Ba3SrO4 in Pm-3m, #221 (temperature: 300) was studied in PET-MAD, anharmonic (SCPH), on a structure that the potential relaxed and DFT didn't, where its minimum static SCPH frequency in the supercell at 300 K with a machine-learning interatomic potential equals 40 cm-1, its static frequency of the softest cell-doubling mode at 300 K (SCPH, machine-learned potential) equals 60 cm-1, its lowest static optical phonon frequency at Γ, if that mode is polar (SCPH, ML potential, 300 K) equals 61 cm-1, its anharmonicity measure σ including zero-point motion at 300 K from SCPH with a machine-learned potential equals 0.35, its vibrational free energy at 300 K from SCPH with a machine-learned potential equals -25.0 meV per atom and its dynamical stabilization temperature (SCPH, machine-learned potential) equals 0.0 K. Within PET-OMAD, anharmonic (SCPH), on a structure that the potential relaxed and DFT didn't, Ba2HfTiO6 in Fm-3m, #225 (temperature: 300) is found to have a minimum static SCPH frequency in the supercell at 300 K with a machine-learning interatomic potential of 63 cm-1, a static frequency of the softest cell-doubling mode at 300 K (SCPH, machine-learned potential) of 86 cm-1, an anharmonicity measure σ including zero-point motion at 300 K from SCPH with a machine-learned potential of 0.23, a vibrational free energy at 300 K from SCPH with a machine-learned potential of 18.7 meV per atom, a dynamical stabilization temperature (SCPH, machine-learned potential) of 0.0 K and an anharmonicity measure σ^A at 300 K without zero-point motion (SCPH, machine-learned potential) of 0.22.